DFT results

| Crystal | Space group | System | Functional | Result |
|---|---|---|---|---|
| Ti3Ru2 | P4/mmm | (110) surface, 8.6 Å film | HSE | calculated E$_g$ 0.00 eV |
| AuCu$_6$Sn$_5$ | #187 | Cu$_\text{i}^{0}$, 36-atom simulation cell, with respect to the elemental phases | r²SCAN | defect formation enthalpy ΔH$_f$ -0.75 eV |